RPBE-D3//r2SCAN+rVV10 run on SiH2Cl2 adsorbed on monolayer MoSe2 (freestanding), coverage 0.66 per nm², intact (remark: not checked against measurements) finished: adsorption energy (negative if bound) = -0.38 eV
HSE06-D3//r2SCAN+rVV10 run on adsorption structure of SiF2 on bare, non-hydroxylated m-ZrO2(-111), coverage 0.75 per nm², intact (remark: not checked against measurements; electrons probably enter the slab's conduction band, so it's sensitive to the cell and method; a bond of the surface opens) finished: adsorption energy (negative if bound) = -1.64 eV
r2SCAN+rVV10 run on C2H6 on the clean rutile SnO2(110) surface, coverage 0.78 per nm², intact (remark: depends on the slab's thickness) finished: adsorption energy (negative if bound) = -0.57 eV
RPBE-D3//r2SCAN+rVV10 run on TaCl5 adsorbed on 4H-SiC(0001), with one H on each top Si atom, coverage 1.02 per nm², intact (remark: not checked against measurements) finished: adsorption energy (negative if bound) = -0.39 eV
RPBE-D3//r2SCAN+rVV10 run on aniline adsorbed on bare Si(111), with adatoms and rest atoms (2×2), coverage 0.65 per nm², intact (remark: the same calculation in r2SCAN+rVV10 missed its lab check) finished: adsorption energy (negative if bound) = -0.86 eV
optB88-vdW//rev-vdW-DF2 run on SiCl3F adsorbed on Si-terminated HfSi(210) (axes b < c < a) (remark: the same calculation in rev-vdW-DF2 missed its lab check) finished: adsorption energy (negative if bound) = -0.69 eV, formation energy (against HF(g), SiH4(g), HCl(g) and H2(g)) = -4.46 eV
HSE06-D3//r2SCAN+rVV10 run on O2 on GaN(0001) carrying Cl at a 3:4 ratio to the top Ga atoms, coverage 0.95 per nm², intact (remark: not checked against measurements; the slab has an unscreened polarization field) finished: adsorption energy (negative if bound) = -0.09 eV
ωB97M-V//r2SCAN+rVV10 run on acetic acid adsorbed on bare Ge(111), with adatoms and rest atoms (2×2), coverage 0.60 per nm², intact (remark: the same calculation in r2SCAN+rVV10 missed its lab check; at best metastable, as a reacted form is lower in r2SCAN+rVV10) finished: adsorption energy (negative if bound) = -0.55 eV
r2SCAN+rVV10//rev-vdW-DF2 run on Al(CH3CH(CH2)CH3)3 adsorbed on Al/Sc-terminated Al3Sc(111) precovered with 10.3 Sc per nm², 2.03 nm² cell (remark: the same calculation in rev-vdW-DF2 missed its lab check on clean surfaces; the surface itself rearranges; may include the slab's own magnetism) finished: adsorption energy (negative if bound) = -3.54 eV, change in adsorption energy from the clean surface (positive if weaker) = -1.94 eV
RPBE//rev-vdW-DF2 run on Rh(C2H4)2(acac) adsorbed on Rh(111) precovered with 5.7 NH per nm², 1.57 nm² cell, acac: acetylacetonate (remark: the same calculation in rev-vdW-DF2 missed its lab check on clean surfaces) finished: adsorption energy (negative if bound) = 0.39 eV
r2SCAN+rVV10//rev-vdW-DF2 run on Ti(CH3)Cl3 adsorbed on the Si/Ti-terminated Ti5Si3(0001) surface (remark: the same calculation in rev-vdW-DF2 missed its lab check; run without spin, with rev-vdW-DF2's change with spin added; the program warned about an electronic state; some starts fell apart, so it may be short-lived) finished: adsorption energy (negative if bound) = -3.00 eV, formation energy (against Ti(s), CH4(g), HCl(g) and H2(g)) = -6.16 eV
RPBE//rev-vdW-DF2 run on H2 adsorbed on Al-terminated Al3Ti(110) precovered with 3.6 N(CH3)2 per nm², 1.4 nm² cell (remark: the same calculation in rev-vdW-DF2 missed its lab check on clean surfaces) finished: adsorption energy (negative if bound) = 0.01 eV, change in adsorption energy from the clean surface (positive if weaker) = 0.00 eV
optB88-vdW//rev-vdW-DF2 run on Si3H8 adsorbed on Si-terminated Mo3Si(110) precovered with 7.4 Br per nm², 1.35 nm² cell (remark: the same calculation in rev-vdW-DF2 missed its lab check on clean surfaces; it may split as it lands) finished: adsorption energy (negative if bound) = -0.53 eV
r2SCAN+rVV10//rev-vdW-DF2 run on N2H4* on Ir(111) at an EtCp precoverage of 1.2 nm⁻², 1.61 nm² cell (remark: the same calculation in rev-vdW-DF2 missed its lab check on clean surfaces) finished: adsorption energy (negative if bound) = -1.59 eV
RPBE//rev-vdW-DF2 run on CH3N(CH3)CH2CH2NCH2 adsorbed on the (10-11) facet of Ni2Al3 with Al as the terminating layer (remark: the same calculation in rev-vdW-DF2 missed its lab check) finished: adsorption energy (negative if bound) = -1.72 eV, formation energy (against CH4(g), NH3(g) and H2(g)) = 5.49 eV
r2SCAN+rVV10//rev-vdW-DF2 run on Cu-precovered (21.9 nm⁻²), Al-terminated θ-CuAl2(001) with adsorbed CuI, 1.46 nm² cell (remark: the same calculation in rev-vdW-DF2 missed its lab check on clean surfaces; the surface itself rearranges; the layer rearranges into a lower form than its reference; an adsorbed state may be short-lived; it may split as it lands; the layer has a lower arrangement that the search missed; the layer is metastable) finished: adsorption energy (negative if bound) = -4.12 eV
r2SCAN+rVV10//rev-vdW-DF2 run on CH3 adsorbed on Si-terminated PtSi(011) (axes b < a < c) carrying 6.3 preadsorbed Cl per nm², 1.58 nm² cell (remark: the same calculation in rev-vdW-DF2 missed its lab check on clean surfaces; the surface itself rearranges) finished: adsorption energy (negative if bound) = -1.57 eV, change in adsorption energy from the clean surface (positive if weaker) = 1.51 eV
r2SCAN+rVV10 run on dicobalt hexacarbonyl tert-butylacetylene adsorbed on bare Cu2O(111), coverage 0.81 per nm², intact (remark: not checked against measurements; partly dissociated, with a bond stretched by over 18%; the surface is metastable, as it has a lower form; a bond of the surface opens) finished: adsorption energy (negative if bound) = -1.88 eV
RPBE-D3//r2SCAN+rVV10 run on Ti(NMe2)4 adsorbed on bare In0.5Ga0.5As(110), coverage 0.51 per nm², intact (remark: the same calculation in r2SCAN+rVV10 missed its lab check; the alloy is an ordered stand-in) finished: adsorption energy (negative if bound) = -1.01 eV
vdW-DF2 run on Sn(NMe2)4 adsorbed on θ-TaN(0001), with a full layer of NH in the places of the next N, coverage 1.12 per nm², intact (remark: not checked against measurements; an idealized termination) finished: adsorption energy (negative if bound) = -0.82 eV
RPBE//rev-vdW-DF2 run on Al(C2H5)3 adsorbed on Al/Ru-terminated RuAl(110) (remark: the same calculation in rev-vdW-DF2 missed its lab check) finished: adsorption energy (negative if bound) = -0.56 eV, formation energy (against Al(s), CH4(g) and H2(g)) = 4.40 eV
RPBE//rev-vdW-DF2 run on SiH4(ads) on F-precovered Ru(0001) with an F areal density of 11.8 × 10^14 cm⁻², 1.02 nm² cell (remark: the same calculation in rev-vdW-DF2 missed its lab check on clean surfaces) finished: adsorption energy (negative if bound) = -0.01 eV
RPBE-D3//r2SCAN+rVV10 run on EtSH adsorbed on fluorinated bixbyite In2O3(111), with 10.1 F per nm², coverage 0.56 per nm², intact (remark: not checked against measurements; one of several forms of this termination) finished: adsorption energy (negative if bound) = -1.09 eV
RPBE//rev-vdW-DF2 run on SiH2Cl2 adsorbed on Ru/Si-terminated CsCl-type RuSi(110) precovered with 2.1 tmm per nm², 0.97 nm² cell, tmm: trimethylenemethane (remark: the same calculation in rev-vdW-DF2 missed its lab check on clean surfaces; the surface itself rearranges; the layer rearranges into a higher form than its reference, and a lower one may exist; an adsorbed state may be short-lived; it may split as it lands) finished: adsorption energy (negative if bound) = 0.01 eV, change in adsorption energy from the clean surface (positive if weaker) = 0.79 eV
r2SCAN+rVV10//rev-vdW-DF2 run on Al(CH3)3 adsorbed on Al-terminated Al3Ta(110) precovered with 8.6 CH3O per nm², 1.4 nm² cell (remark: the same calculation in rev-vdW-DF2 missed its lab check on clean surfaces; an adsorbed state may be short-lived; the layer has a lower arrangement that the search missed) finished: adsorption energy (negative if bound) = -0.52 eV
ωB97M-V//r2SCAN+rVV10 run on SiMe3(NHSiMe3) adsorbed on chlorinated rutile TiO2(110), with 2.6 terminal Cl and 2.6 bridging Cl per nm², coverage 0.87 per nm², intact (remark: not checked against measurements; depends on the slab's thickness) finished: adsorption energy (negative if bound) = -0.98 eV
RPBE//rev-vdW-DF2 run on CH3 on CO/Mo(110) at a precoverage of 7.1 CO/nm², 1.12 nm² cell (remark: the same calculation in rev-vdW-DF2 missed its lab check on clean surfaces) finished: adsorption energy (negative if bound) = -1.82 eV, change in adsorption energy from the clean surface (positive if weaker) = 0.22 eV
RPBE-D3//r2SCAN+rVV10 run on SiH3(NMe2) adsorbed on InP(100)-(2×2), ending in P dimers with one H each, coverage 0.72 per nm², intact (remark: not checked against measurements) finished: adsorption energy (negative if bound) = -0.49 eV
r2SCAN+rVV10 run on ZnEt2 adsorbed on GaAs(100)-(2×2), ending in As-S pairs, coverage 0.78 per nm², intact (remark: not checked against measurements; at best metastable, as a reacted form is lower in r2SCAN+rVV10) finished: adsorption energy (negative if bound) = -0.85 eV
ωB97M-V//r2SCAN+rVV10 run on Si2H6 adsorbed on a free monolayer of h-BN, coverage 0.74 per nm², intact (remark: not checked against measurements) finished: adsorption energy (negative if bound) = -0.35 eV
optB88-vdW//rev-vdW-DF2 run on Ni(acac)2 adsorbed on Al/Ni-terminated NiAl(110) precovered with 1.8 CH3CH(CH2)CH3 per nm², 1.64 nm² cell, acac: acetylacetonate (remark: the same calculation in rev-vdW-DF2 missed its lab check on clean surfaces) finished: adsorption energy (negative if bound) = -2.39 eV, change in adsorption energy from the clean surface (positive if weaker) = -0.36 eV
optB88-vdW//rev-vdW-DF2 run on adsorbed CoH(PF3)4 on Si-terminated CoSi2(111) carrying 4.7 pre-adsorbed I per nm², 1.49 nm² cell (remark: the same calculation in rev-vdW-DF2 missed its lab check on clean surfaces) finished: adsorption energy (negative if bound) = -0.69 eV, change in adsorption energy from the clean surface (positive if weaker) = 0.06 eV